1. bare NiSi(010), in the setting Pnma, whose b is the shortest axis, surface Ni atom (bonded to 4 Si, and to C of the adsorbate; 0.3 Å above the adsorbate-free surface's top heavy atom; one of 2 alike) beside intact adsorbed dicobalt hexacarbonyl tert-butylacetylene, coverage 0.44 per nm²: r²SCAN+rVV10 (remark: the thin slab distorts; the surface is metastable, as it has a lower form; partly dissociated, with a bond stretched by over 18%; a bond of the surface opens) smallest bonded Ni–Si distance 2.34 Å, largest bonded Ni–Si distance 2.43 Å, surface–adsorbate Ni–C bond length 1.98 Å